Simulation summary

In$_8$P$_4$As$_3$Sb in P3m1, Ge dopant on an As site (GeAs) (site 3 of 3), site fraction 1/9; hybrid DFT (HSE06); calculated energy separation between the highest filled and lowest empty states 0.000 eV
VTa$_2$O$_6$ in C2/m, neutral vanadium monovacancy (v$_{\mathrm{V}}$), 36-atom supercell; GW (G0W0@r2SCAN); calculated energy separation between the highest filled and lowest empty states 1.639 eV
SnPbMgSe$_3$ in P3m1, Li dopant on a Sn site (LiSn), site fraction 1/4; DFT-PBEsol; calculated energy separation between the highest filled and lowest empty states 0.000 eV
CuAsF$_5$ in C2/c, Cl dopant on a F site (ClF) (next to 1 As), site fraction 1/20; r2SCANh (remark: not the ground state); calculated energy separation between the highest filled and lowest empty states 3.069 eV; net spin magnetisation per cell 4 μ_B; maximum atom-resolved spin moment 0.826 μ_B
Ge$_2$SSe in Cm, neutral S monovacancy (VS) (site 3 of 4), 48-atom supercell; DFT-PBEsol; calculated energy separation between the highest filled and lowest empty states 0.000 eV
ZrSiS in P4/nmm, Sb dopant on a Si site (SbSi), site fraction 1/8; DFT (LDA); calculated energy separation between the highest filled and lowest empty states 0.000 eV
VTaNa$_2$Se$_4$ in P$\bar{6}$m2, Te dopant on a Se site (Te$_{\mathrm{Se}}$) (3-fold site), site fraction 1/16; hybrid DFT (HSE06) (remark: doubtful: a hybrid seldom loses a moment, so this one has probably kept a false state from its start); calculated energy separation between the highest filled and lowest empty states 0.000 eV; net spin magnetisation per cell 0.000 μ_B; maximum atom-resolved spin moment 2.308 μ_B
Mo$_3$S$_5$Se in P3m1, As dopant on a S site (AsS) (site 2 of 5), site fraction 1/20; hybrid DFT (HSE06); calculated energy separation between the highest filled and lowest empty states 0.000 eV
fergusonite MoCaO$_4$, Sc dopant on a Mo site (ScMo), site fraction 1/4; HISS; calculated energy separation between the highest filled and lowest empty states 0.692 eV; net spin magnetisation per cell 3 μ_B; maximum atom-resolved spin moment 0.847 μ_B
GaNiTa in F$\bar{4}$3m, neutral Ta antisite on the Ga site (TaGa), 24-atom supercell; hybrid DFT (HSE06); calculated energy separation between the highest filled and lowest empty states 0.104 eV; net spin magnetisation per cell 2 μ_B; maximum atom-resolved spin moment 0.670 μ_B
Cs2SnBr2Cl4 in I4/mmm; GW (G0W0@PBEsol); calculated energy separation between the highest filled and lowest empty states 4.304 eV
Sn$_6$SiGe$_7$ in R3m; DFT (r2SCAN); calculated energy separation between the highest filled and lowest empty states 0.000 eV
chalcopyrite-ordered GaInAs$_2$, Ge dopant on a Ga site (GeGa), with 25% germanium; SCAN+rVV10; calculated energy separation between the highest filled and lowest empty states 0.000 eV
zincblende HgTe; SOGGA; calculated energy separation between the highest filled and lowest empty states 0.000 eV
Zn$_2$HgCd$_2$Se$_5$ in R3m, Sb dopant on a Se site (SbSe) (next to 3 Cd and 1 Zn), site fraction 1/20; DFT (LDA) (remark: doubtful: the moment doesn't fit the electron count, so bands are partly filled on this k-mesh); calculated energy separation between the highest filled and lowest empty states 0.000 eV
In$_5$P$_2$Sb$_3$ in Cm, neutral Sb antisite on the In site (SbIn) (site 3 of 5), 40-atom supercell; DFT (LDA); calculated energy separation between the highest filled and lowest empty states 0.000 eV
MnUBa$_2$O$_6$ in Fm$\bar{3}$m; HISS; calculated energy separation between the highest filled and lowest empty states 2.649 eV; maximum atom-resolved spin moment 4.121 μ_B
Ga$_4$As$_3$Bi in C2, Te dopant on an As site (TeAs) (site 1 of 2), site fraction 1/18; MS-PBEl; calculated energy separation between the highest filled and lowest empty states 0.000 eV
SiGe in P-6m2, neutral Ge vacancy (site 1 of 3), 36-atom cell; SCAN (remark: doubtful: the moment doesn't fit the electron count, so bands are partly filled on this k-mesh); calculated energy separation between the highest filled and lowest empty states 0.000 eV
WMn2Si in P4/mmm; DFT (LDA); calculated energy separation between the highest filled and lowest empty states 0.000 eV
Al$_6$GaAs$_7$ in I$\bar{4}$m2, neutral H in an interstitial position (H$_{\mathrm{i}}$), 28-atom supercell; DFT (LDA); calculated energy separation between the highest filled and lowest empty states 0.000 eV
Nb$_2$Ta$_5$N$_7$ in P$\bar{6}$m2; AM05; calculated energy separation between the highest filled and lowest empty states 0.000 eV
Hg$_3$Se$_2$Cl$_2$ in I2$_1$3, As dopant on a Se site (AsSe), site fraction 1/8; hybrid DFT (HSE06); calculated energy separation between the highest filled and lowest empty states 1.161 eV; net spin magnetisation per cell 1 μ_B; maximum atom-resolved spin moment 0.270 μ_B
Ti$_3$Pb$_2$SrO$_9$ in Pm, neutral Pb monovacancy (VPb) (site 1 of 2), 30-atom supercell; evGW0@r2SCAN; calculated energy separation between the highest filled and lowest empty states 1.773 eV
Sn$_3$Pb$_5$SeTe$_7$ in R3m, Sb dopant on a Te site (SbTe) (site 5 of 7), with 4.76% antimony; DFT-PBEsol; calculated energy separation between the highest filled and lowest empty states 0.000 eV
In$_6$PAs$_2$Sb$_3$ in P3m1, C dopant on a P site (CP), site fraction 1/4; hybrid DFT (HSE06); calculated energy separation between the highest filled and lowest empty states 0.000 eV
ZnCdO$_2$ in P3m1; TPSS; calculated energy separation between the highest filled and lowest empty states 0.000 eV
SnGe$_3$Si in Cm, Ga dopant on a Ge site (GaGe) (site 4 of 6), site fraction 1/18; DFT-PBEsol; calculated energy separation between the highest filled and lowest empty states 0.000 eV
weberite-type AlZnAg$_2$F$_7$, Hg dopant on an Ag site (HgAg) (8-fold site), site fraction 1/8; B3PW91; calculated energy separation between the highest filled and lowest empty states 1.410 eV; net spin magnetisation per cell 0.986 μ_B; maximum atom-resolved spin moment 0.507 μ_B
SnPbSeTe in Pmm2, neutral Se monovacancy (VSe) (next to 4 Pb and 2 Sn), 32-atom supercell; DFT-PBEsol; calculated energy separation between the highest filled and lowest empty states 0.000 eV
Al$_2$Ga$_2$AsSb$_3$ in Cm; HISS+SOC; calculated energy separation between the highest filled and lowest empty states 0.150 eV
cubic SnTe, S dopant on a Te site (STe), site fraction 1/16; hybrid DFT (HSE06); calculated energy separation between the highest filled and lowest empty states 0.025 eV